Calculated properties

With r2SCAN, we obtain for Mn substituting for Cu at the Σ5 (310)[001] symmetric tilt grain boundary in θ-CuAl2 (solute coverage 1.1 atoms/nm²) (remark: may include another fault beside the boundary; the solute's site lies off the boundary plane; the functionals differ on the solute's moment) a local magnetic moment on the Mn solute of 2.74 μ_B.